Calculated properties

- Ag6ZnGa (No. 123), Ge_Ga defect, 1 out of 4: r2SCAN substitution energy 0.6 eV
- Te2PtS6 (C2/m): HSE06+D3 atomic volume 24 Å³/atom
- Cr8N (No. 136), (100)-oriented surface, 8.2 Å thick film: HSE06 electron work function 4.7 eV
- VPtGa (No. 107), (110)-oriented surface, 7.8 Å thick film: PBEsol E_surf 2.0 J m⁻²
- Mg2Sc2Cu (No. 139), (110)-oriented surface, 6.9 Å thick film: HSE06 (remark: doubtful: it includes the strain energy of another functional's geometry) E_surf 1.2 J m⁻²
- CsCaMnCl6 (No. 5), Cu_i⁰ defect, pure-element reservoirs, 27-atom supercell: MACE-MPA-0 (machine-learned potential) E_f -0.5 eV
- rock salt TiN (No. 225): LDA DOS near E_F (about ±0.4 eV) 0.413 states/eV per atom
- AgMnSe2 (No. 160), (11-20)-oriented surface, 7.3 Å thick film: optPBE-vdW (remark: not the ground state) DOS near E_F (about ±0.2 eV) 0.319 states/eV per atom, spin polarisation in the vicinity of the Fermi level 79.09 %, largest atomic spin magnetic moment 3.722 Bohr magnetons
- Sr2OsH6 (No. 225), (110)-oriented surface, 8.0 Å thick film: PET-OMAD-S (machine-learned potential) E_surf 0.7 J m⁻²
- N-phase NaNbO3: PBEsol computed largest spacing between adjacent energy levels near the Fermi level 2.727 eV, computed energy gap between occupied and unoccupied states 2.727 eV; vs measured: NaNbO3 (Pbcm): band gap = 3.4 eV (photoconductivity)
- TaNi9Si2 (No. 123), V_Ni⁰ defect (site 2 of 4), pure-element reservoirs, 48-atom supercell: PBEsol E_f 1.7 eV
- Ti2Ru (No. 123), Au_Ru defect, 1 out of 8: OFR2 (remark: doubtful: it includes the strain energy of another functional's geometry) substitution energy 1.1 eV
- TaGeSb (P4/nmm), (100) surface, 7.4 Å film: r2SCAN+SOC computed E_gap 0.0 eV
- Fe4Rh5Cu (P4/mmm), (101) surface, 11.7 Å film: r2SCAN+rVV10 electron work function 4.1 eV
- ordered W0.625Mo0.375 (No. 155), (10-10)-oriented surface, 10.2 Å thick film: optB88-vdW electron work function 4.0 eV
- Cu7Al3 (No. 12), (100)-oriented surface, 19.2 Å thick film: r2SCAN+D4 computed E_gap 0.0 eV
- Pd6InSb (No. 187): LDA DOS near E_F (about ±0.4 eV) 0.459 states/eV per atom
- LiNbIrAl (No. 216), (110)-oriented surface, 6.5 Å thick film: vdW-DF3-opt2 electron work function 3.9 eV
- AlB4N4As (No. 119), Al_As⁰ defect, 50 atoms per supercell: LDA computed largest spacing between adjacent energy levels near the Fermi level 1.323 eV, computed energy gap between occupied and unoccupied states 0.000 eV
- CaC2-type YC2, Ba_Y defect, 1 out of 8: HSE06 substitution energy 2.4 eV
- RuNiCu8Al2 (No. 156), Au_Ni defect, 1 out of 4: r2SCAN+rVV10 substitution energy 0.5 eV
- Sc3In2GaN6 (No. 164), O_N defect (next to 3 Ga and 3 In), 1 out of 18: r2SCAN substitution energy -2.7 eV
- NbMoWSe6 (No. 8): r2SCAN (remark: doubtful: it includes the strain energy of another functional's geometry) heat of formation -0.8 eV/atom
- La2RhZn3 (No. 25), Cu_Rh defect, 1 out of 4: r2SCAN DOS near E_F (about ±0.4 eV) 0.726 states/eV per atom